DFT results

With PBEsol on r2SCAN+rVV10 geometries, we obtain for a polar Pca2_1 Hf0.5Zr0.5O2(111) slab between the (0001) faces of two ruthenium electrodes shorted together (6 cation planes thick, ordered alloy, hcp Ru strained to fit the film, abrupt single-domain model, polarization counted from cubic fluorite, with 1 O added for each outermost cation at its top interface) (remark: not checked against measurements; such voltages were far off in lab checks, mostly with the wrong sign) an internal bias voltage at zero displacement field (top minus bottom electron barrier height) of 0.54 V.